DFT results

With r2SCAN, we obtain for Ni₃Ga₃SnGe₂ in P3m1 a Ni d-band centre (occupied states only) of -2.39 eV.
With r2SCAN, we obtain for shandite-type Ni₃Sn₂S₂ in R-3m a Ni d-band centre (occupied states only) of -2.22 eV.